| Crystal | System | Functional | Remark | Result |
|---|---|---|---|---|
| H abstraction from HCHO* forming HCO* and H* on Ir(111) functionalized with 3.1 acac per nm² | 1.61 nm² cell, acac: acetylacetonate | harmonic transition-state theory on RPBE//rev-vdW-DF2 | the layer rearranges into a higher form than its reference, and a lower one may exist; the layer has a lower arrangement that the search missed; the search may have missed a lower arrangement of the layer; the saddle is mainly another motion than the bond's breaking; the reactant is unbound in this method, so this means little | log10 of the forward rate constant in s⁻¹ at 200 °C 12.1; log10 of the forward rate constant in s⁻¹ at 300 °C 12.2; log10 of the forward rate constant in s⁻¹ at 400 °C 12.3 |
| reaction RhCp(CO)2* → Rh(cyclo[CCHCHCHCH])(CO)2* + H* on Rh(211) precovered with 7.9 NH per nm² | 1.78 nm² surface supercell | harmonic transition-state theory on optB88-vdW//rev-vdW-DF2 | the same calculation in rev-vdW-DF2 missed its lab check on clean surfaces' barriers; an adsorbate's ring lies on the surface, and has nearly left its metal; the barrier may be too low, as DFT didn't follow the whole path; DFT didn't follow the whole path; the saddle is mainly another motion than the bond's breaking; may be too fast, as any rise to the separated fragments isn't counted | log10 of the forward rate constant in s⁻¹ at 200 °C 3.3; log10 of the forward rate constant in s⁻¹ at 300 °C 4.9; log10 of the forward rate constant in s⁻¹ at 400 °C 6.0 |
| SiBr* + H* → HBr* + Si* on an Si-terminated Mo5Si3(110) slab | - | harmonic transition-state theory on RPBE//rev-vdW-DF2 | - | log10 of the forward rate constant in site⁻¹ s⁻¹ at 200 °C and unit coverages -7.6; log10 of the forward rate constant in site⁻¹ s⁻¹ at 300 °C and unit coverages -3.9; log10 of the forward rate constant in site⁻¹ s⁻¹ at 400 °C and unit coverages -1.3; log10 of the backward rate constant in site⁻¹ s⁻¹ at 300 °C and unit coverages 9.7 |
| reaction dmap* → CH3N(CH2)CH2CH(CH3)O* + H* on Al/Cu-terminated θ-CuAl2(101) | dmap: 1-dimethylamino-2-propoxide | harmonic transition-state theory on optB88-vdW//rev-vdW-DF2 | the same calculation in rev-vdW-DF2 missed its lab check on barriers | log10 of the forward rate constant in s⁻¹ at 200 °C -4.6; log10 of the forward rate constant in s⁻¹ at 300 °C -1.6; log10 of the forward rate constant in s⁻¹ at 400 °C 0.6 |
| reaction HfHCp(NH)* → HfCp(NH)* + H* on Hf/N-terminated HfN(100) | - | harmonic transition-state theory on r²SCAN+rVV10//rev-vdW-DF2 | the same calculation in rev-vdW-DF2 missed its lab check on barriers | log10 of the forward rate constant in s⁻¹ at 200 °C 1.3; log10 of the forward rate constant in s⁻¹ at 300 °C 3.4; log10 of the forward rate constant in s⁻¹ at 400 °C 4.9; log10 of the backward rate constant in site⁻¹ s⁻¹ at 300 °C and unit coverages 8.4 |
| reaction MoO2(acac)2* → MoO2(CH3C(O)CHC(CH2)O)(acac)* + H* on Mo(111) | acac: acetylacetonate | harmonic transition-state theory on r²SCAN+rVV10//rev-vdW-DF2 | the same calculation in rev-vdW-DF2 missed its lab check on barriers | log10 of the forward rate constant in s⁻¹ at 200 °C 10.6; log10 of the forward rate constant in s⁻¹ at 300 °C 11.0; log10 of the forward rate constant in s⁻¹ at 400 °C 11.3; log10 of the backward rate constant in site⁻¹ s⁻¹ at 300 °C and unit coverages -1.7; log10 of the reactive sticking probability at 300 °C 0.0 |
| reaction SiH2Cl2* → SiHCl2* + H* on Si-terminated CoSi2(111) precovered with 2.7 Me-amd per nm² | 1.49 nm² cell, Me-amd: N,N'-dimethylacetamidinate | harmonic transition-state theory on RPBE//rev-vdW-DF2 | the layer has a lower arrangement that the search missed; the reactant is unbound in this method, so this means little | log10 of the forward rate constant in s⁻¹ at 200 °C 8.2; log10 of the forward rate constant in s⁻¹ at 300 °C 8.9; log10 of the forward rate constant in s⁻¹ at 400 °C 9.4 |
| CH2C(O)CHC(CH2)O(ads) → CH2C(O)CHC(CH)O(ads) + H(ads) on RuAl(110) with mixed Al/Ru termination | - | harmonic transition-state theory on rev-vdW-DF2 | this method missed its lab check on barriers | log10 of the forward rate constant in s⁻¹ at 200 °C 11.3; log10 of the forward rate constant in s⁻¹ at 300 °C 11.6; log10 of the forward rate constant in s⁻¹ at 400 °C 11.8; log10 of the backward rate constant in site⁻¹ s⁻¹ at 300 °C and unit coverages 8.8 |
| SiHCl3(ads) → SiHCl2(ads) + Cl(ads) on Ti5Si3(0001) with mixed Si/Ti termination | - | harmonic transition-state theory on r²SCAN+rVV10//rev-vdW-DF2 | the same calculation in rev-vdW-DF2 missed its lab check on barriers; run without spin, with rev-vdW-DF2's change with spin added; the program warned about an electronic state; the saddle has no imaginary mode on a rigid slab; the barrier may be too low, as DFT didn't follow the whole path; it probably has a faster way to split | log10 of the forward rate constant in s⁻¹ at 200 °C 11.6; log10 of the forward rate constant in s⁻¹ at 300 °C 11.9; log10 of the forward rate constant in s⁻¹ at 400 °C 12.1; log10 of the backward rate constant in site⁻¹ s⁻¹ at 300 °C and unit coverages -5.6 |
| Pt(111): AlH2(acac)* -> AlH2* + acac* | acac: acetylacetonate | harmonic transition-state theory on r²SCAN+rVV10//rev-vdW-DF2 | the same calculation in rev-vdW-DF2 missed its lab check on barriers; the path may rise further; only an estimate, as no saddle converged; further bonds break past the saddle | log10 of the forward rate constant in s⁻¹ at 200 °C 11.8; log10 of the forward rate constant in s⁻¹ at 300 °C 11.9; log10 of the forward rate constant in s⁻¹ at 400 °C 12.0; log10 of the reactive sticking probability at 300 °C -1.4 |
| CH3CH2I(a) → CH2CH2I(a) + H(a) on Ru(0001) precovered with 1.3 hexafluoroacetylacetonato ligands/nm² | 1.59 nm² cell, hfac: hexafluoroacetylacetonate | harmonic transition-state theory on rev-vdW-DF2 | this method missed its lab check on clean surfaces' barriers; may be too fast, as any rise to the separated fragments isn't counted; a reactant or product has no intact minimum; further bonds break past the saddle | log10 of the forward rate constant in s⁻¹ at 200 °C 11.7; log10 of the forward rate constant in s⁻¹ at 300 °C 11.9; log10 of the forward rate constant in s⁻¹ at 400 °C 12.1 |
| step MoO2Br2* + Si* → MoO2Br* + SiBr* on Si-terminated Mo3Si(110) at a pre-existing Si coverage of 17.7 per nm² | 1.35 nm² surface supercell | harmonic transition-state theory on r²SCAN+rVV10//rev-vdW-DF2 | the same calculation in rev-vdW-DF2 missed its lab check on clean surfaces' barriers; the surface itself rearranges; an adsorbed state may be short-lived; the layer rearranges into a higher form than its reference, and a lower one may exist; the search may have missed a lower arrangement of the layer; a lower path, on which other bonds change too, may exist; a lower minimum lies just before the saddle | log10 of the forward rate constant in site⁻¹ s⁻¹ at 200 °C and unit coverages 8.6; log10 of the forward rate constant in site⁻¹ s⁻¹ at 300 °C and unit coverages 9.3; log10 of the forward rate constant in site⁻¹ s⁻¹ at 400 °C and unit coverages 9.7 |
| SiH3CH3* dissociation to SiH2CH3* + H* on the Si-terminated (011) surface of MnP-type RhSi, axes ordered b < a < c, with a precoverage of 12.6 Si per nm² | 1.58 nm² surface supercell | harmonic transition-state theory on optB88-vdW//rev-vdW-DF2 | the same calculation in rev-vdW-DF2 missed its lab check on clean surfaces' barriers; the search may have missed a lower arrangement of the layer | log10 of the forward rate constant in s⁻¹ at 200 °C 5.4; log10 of the forward rate constant in s⁻¹ at 300 °C 6.5; log10 of the forward rate constant in s⁻¹ at 400 °C 7.3; log10 of the backward rate constant in site⁻¹ s⁻¹ at 300 °C and unit coverages 1.0; log10 of the reactive sticking probability at 300 °C -4.9 |
| reaction Ni(CH2CHCH2)(Cp)* → Ni(cyclo[CCHCHCHCH])(CH2CHCH2)* + H* on Ni-terminated δ-Ni2Si(100) (axes b < a < c) precovered with 3.8 Cl per nm² | 1.05 nm² surface supercell | harmonic transition-state theory on RPBE//rev-vdW-DF2 | the layer rearranges into a higher form than its reference, and a lower one may exist; may be too fast, as any rise to the separated fragments isn't counted; the reactant is unbound in this method, so this means little | log10 of the forward rate constant in s⁻¹ at 200 °C -0.5; log10 of the forward rate constant in s⁻¹ at 300 °C 2.0; log10 of the forward rate constant in s⁻¹ at 400 °C 3.7 |
| ε-TaN(10-11) surface reaction Ta(CH3)3(NH)Cl2(ad) + H(ad) → Ta(CH3)2(NH)Cl2(ad) + CH4(ad) (N termination) | - | harmonic transition-state theory on optB88-vdW//rev-vdW-DF2 | the same calculation in rev-vdW-DF2 missed its lab check on barriers; the path may rise further; a lower path, on which other bonds change too, may exist; only an estimate, as no saddle converged | log10 of the forward rate constant in site⁻¹ s⁻¹ at 200 °C and unit coverages -4.6; log10 of the forward rate constant in site⁻¹ s⁻¹ at 300 °C and unit coverages -1.3; log10 of the forward rate constant in site⁻¹ s⁻¹ at 400 °C and unit coverages 1.0; log10 of the backward rate constant in site⁻¹ s⁻¹ at 300 °C and unit coverages -10.4 |
| reaction NiCp(NO)* → Ni(Cp)* + NO* on Si-terminated NiSi2(111) precovered with 5.2 CH3 per nm² | 1.15 nm² surface supercell | harmonic transition-state theory on RPBE//rev-vdW-DF2 | may be too fast, as any rise to the separated fragments isn't counted; the reactant is unbound in this method, so this means little | log10 of the forward rate constant in s⁻¹ at 200 °C 8.9; log10 of the forward rate constant in s⁻¹ at 300 °C 9.7; log10 of the forward rate constant in s⁻¹ at 400 °C 10.4 |
| the reaction Al(hfac)Cl2* → AlCl2* + hfac* on Al/Cu-terminated η2-CuAl(001) (axes b < c < a) | hfac: hexafluoroacetylacetonate | harmonic transition-state theory on optB88-vdW//rev-vdW-DF2 | the same calculation in rev-vdW-DF2 missed its lab check on barriers | log10 of the forward rate constant in s⁻¹ at 200 °C -1.9; log10 of the forward rate constant in s⁻¹ at 300 °C 0.8; log10 of the forward rate constant in s⁻¹ at 400 °C 2.8; log10 of the backward rate constant in site⁻¹ s⁻¹ at 300 °C and unit coverages 6.8; log10 of the reactive sticking probability at 300 °C 0.0 |
| the reaction Co(iPr-amd)2* → Co(iPr-amd)* + iPr-amd* on Co/Si-terminated CoSi(100) precovered with 1.9 N(CH3)2 per nm² | 1.56 nm² cell, iPr-amd: N,N'-diisopropylacetamidinate | harmonic transition-state theory on r²SCAN+rVV10//rev-vdW-DF2 | the same calculation in rev-vdW-DF2 missed its lab check on clean surfaces' barriers; the energy of spin polarization is rev-vdW-DF2's; close to its periodic image, so may depend on the cell's size; the barrier may be far too high, as the path may not begin at the reactant's lowest pose; the surface itself rearranges; the layer rearranges into a higher form than its reference, and a lower one may exist; only an estimate, as no saddle converged; the slab's lower magnetic state isn't used; may be too fast, as any rise to the separated fragments isn't counted; may be off by tenths of an eV, from the treatment of spin; may be bound too weakly, as this method favours another spin | log10 of the forward rate constant in s⁻¹ at 200 °C -12.8; log10 of the forward rate constant in s⁻¹ at 300 °C -8.3; log10 of the forward rate constant in s⁻¹ at 400 °C -5.1 |
| reaction Zr(Cp)* → Zr* + (Cp)* on Al-terminated D023-ZrAl3(110) | - | harmonic transition-state theory on r²SCAN+rVV10//rev-vdW-DF2 | the same calculation in rev-vdW-DF2 missed its lab check on barriers | log10 of the forward rate constant in s⁻¹ at 200 °C -15.6; log10 of the forward rate constant in s⁻¹ at 300 °C -10.7; log10 of the forward rate constant in s⁻¹ at 400 °C -7.2; log10 of the backward rate constant in site⁻¹ s⁻¹ at 300 °C and unit coverages 7.1 |
| the reaction CH2C(CH2)NCH* → CH2C(CH2)N* + CH* on Ni/Si-terminated NiSi(010) (axes b < a < c) | - | harmonic transition-state theory on r²SCAN+rVV10//rev-vdW-DF2 | the same calculation in rev-vdW-DF2 missed its lab check on barriers; the saddle has no imaginary mode on a rigid slab | log10 of the forward rate constant in s⁻¹ at 200 °C 1.8; log10 of the forward rate constant in s⁻¹ at 300 °C 3.8; log10 of the forward rate constant in s⁻¹ at 400 °C 5.2; log10 of the backward rate constant in site⁻¹ s⁻¹ at 300 °C and unit coverages -2.8 |
| the reaction Al(N(CH3)2)2(iPr-amd)* → Al(N(CH3)2)2* + iPr-amd* on Al-terminated NiAl(100) | iPr-amd: N,N'-diisopropylacetamidinate | harmonic transition-state theory on r²SCAN+rVV10//rev-vdW-DF2 | the same calculation in rev-vdW-DF2 missed its lab check on barriers | log10 of the forward rate constant in s⁻¹ at 200 °C 3.9; log10 of the forward rate constant in s⁻¹ at 300 °C 5.5; log10 of the forward rate constant in s⁻¹ at 400 °C 6.7; log10 of the backward rate constant in site⁻¹ s⁻¹ at 300 °C and unit coverages -4.4; log10 of the reactive sticking probability at 300 °C 0.0 |
| elementary step SiClI2* → SiI2* + Cl* on the Si-terminated (210) surface of HfSi (cell with b < c < a) | - | harmonic transition-state theory on r²SCAN+rVV10//rev-vdW-DF2 | the same calculation in rev-vdW-DF2 missed its lab check on barriers; only an estimate, as no saddle converged | log10 of the forward rate constant in s⁻¹ at 200 °C 10.1; log10 of the forward rate constant in s⁻¹ at 300 °C 10.5; log10 of the forward rate constant in s⁻¹ at 400 °C 10.8; log10 of the backward rate constant in site⁻¹ s⁻¹ at 300 °C and unit coverages 5.9 |
| the reaction TiF4* → TiF3* + F* on Si/Ti-terminated C54-TiSi2(131) (axes a < b < c) | - | harmonic transition-state theory on rev-vdW-DF2 | this method missed its lab check on barriers; the barrier may be too low, as DFT didn't follow the whole path | log10 of the forward rate constant in s⁻¹ at 200 °C 9.7; log10 of the forward rate constant in s⁻¹ at 300 °C 10.3; log10 of the forward rate constant in s⁻¹ at 400 °C 10.6; log10 of the backward rate constant in site⁻¹ s⁻¹ at 300 °C and unit coverages 2.4; log10 of the reactive sticking probability at 300 °C 0.0 |
| reaction W(C6H6)* + O* → W(cyclo[CCHCHCHCHCH])* + OH* on W(110) | - | harmonic transition-state theory on r²SCAN+rVV10//rev-vdW-DF2 | the same calculation in rev-vdW-DF2 missed its lab check on barriers; an adsorbate's ring lies on the surface, and has nearly left its metal; the barrier may be far too high, as the path may not begin at the reactant's lowest pose | log10 of the forward rate constant in site⁻¹ s⁻¹ at 200 °C and unit coverages -9.0; log10 of the forward rate constant in site⁻¹ s⁻¹ at 300 °C and unit coverages -5.0; log10 of the forward rate constant in site⁻¹ s⁻¹ at 400 °C and unit coverages -2.2; log10 of the backward rate constant in site⁻¹ s⁻¹ at 300 °C and unit coverages 1.4 |